DFT (r2SCAN) predicts that a neutral arsenic antisite on the tantalum site in TaAsP (space group #12) (36 atoms per supercell) has a mean outward relaxation of the nearest neighbours around the defect of 0.088 Å and a maximum host-atom displacement Δr_max of 0.212 Å.
DFT (LDA) gives a neutral vacant silicon site in fluorite-type cobalt disilicide (48 atoms per supercell) a mean outward relaxation of the nearest neighbours around the defect of -0.108 Å and a maximum host-atom displacement Δr_max of 0.108 Å.
DFT (PBEsol) gives a neutral Li-on-Hg antisite in CsCl-type LiHg (space group Pm-3m) (32-atom cell) a mean outward relaxation of the nearest neighbours around the defect of 0.068 Å and a maximum host-atom displacement Δr_max of 0.068 Å.
DFT (r2SCAN) predicts that a neutral O vacancy (site 2 of 2) in SrCaTi2O6 (space group I-42m) (40-atom cell) has a mean outward relaxation of the nearest neighbours around the defect of 0.084 Å and a maximum host-atom displacement Δr_max of 0.104 Å.
DFT (PBEsol) gives a neutral platinum antisite on the aluminum site (6-fold site) in Pt₂Al₃ (space group #164) (biaxial ε∥ = -0.8% on (0001), 45 atoms/cell) a mean outward relaxation of the nearest neighbours around the defect of 0.097 Å and a maximum host-atom displacement Δr_max of 0.099 Å.
rev-vdW-DF2 gives a neutral tungsten antisite on the tellurium site (next to 3 Mo) in ordered W₀.₅Mo₀.₅SeTe (space group #156) (24 atoms per supercell) a mean outward relaxation of the nearest neighbours around the defect of -0.181 Å and a maximum host-atom displacement Δr_max of 0.195 Å.
DFT (PBEsol) gives a neutral N vacancy (site 1 of 2) in beta-Ge3N4 (space group P63/m) (28-atom cell) a mean outward relaxation of the nearest neighbours around the defect of -0.095 Å and a maximum host-atom displacement Δr_max of 0.118 Å.
DFT (r2SCAN) gives a neutral C vacancy (next to 4 Mo and 2 W) in WMoC (space group I-4m2) (30-atom cell) a mean outward relaxation of the nearest neighbours around the defect of -0.045 Å and a maximum host-atom displacement Δr_max of 0.163 Å.
rev-vdW-DF2 predicts that a neutral vacant sulfur site (site 1 of 3) in ordered MoS₁.₅Se₀.₅ (space group #187) (36 atoms per supercell) has a mean outward relaxation of the nearest neighbours around the defect of -0.001 Å and a maximum host-atom displacement Δr_max of 0.084 Å.
DFT (r2SCAN) gives a neutral vacant tellurium site (site 2 of 3) in ordered In₂Te₂.₅S₀.₅ (space group #8) (30 atoms per supercell) a mean outward relaxation of the nearest neighbours around the defect of 0.062 Å and a maximum host-atom displacement Δr_max of 1.582 Å.
DFT (PBE) gives a neutral platinum antisite on the gallium site in PtGa (space group #198) (32 atoms per supercell) a mean outward relaxation of the nearest neighbours around the defect of 0.126 Å and a maximum host-atom displacement Δr_max of 0.176 Å.
DFT (PBE) gives a neutral vacant indium site in indium arsenide (space group #44) (biaxial ε∥ = +2.25% on (110), 32 atoms/cell) a mean outward relaxation of the nearest neighbours around the defect of -0.289 Å and a maximum host-atom displacement Δr_max of 0.339 Å.
rev-vdW-DF2 gives a neutral vacant selenium site (next to 3 W) in TaWSe₄ (space group #187) (24 atoms per supercell) a mean outward relaxation of the nearest neighbours around the defect of -0.068 Å and a maximum host-atom displacement Δr_max of 0.083 Å.
DFT (PBEsol) predicts that a neutral molybdenum antisite on the tungsten site (site 1 of 3) in ordered W₀.₇₅Mo₀.₂₅Ge₀.₂₅Si₁.₇₅ (space group #8) (36 atoms per supercell) has a mean outward relaxation of the nearest neighbours around the defect of -0.003 Å and a maximum host-atom displacement Δr_max of 0.006 Å.
DFT (LDA) predicts that a neutral tellurium antisite on the cadmium site (site 2 of 5) in Cd₅HgTe₆ (space group #156) (36 atoms per supercell) has a mean outward relaxation of the nearest neighbours around the defect of 0.165 Å and a maximum host-atom displacement Δr_max of 0.418 Å.
r2SCAN+D3(BJ) predicts that a neutral selenium antisite on the sulfur site in ordered WS₀.₅Se₁.₅ (space group #187) (36 atoms per supercell) has a mean outward relaxation of the nearest neighbours around the defect of 0.044 Å and a maximum host-atom displacement Δr_max of 0.050 Å.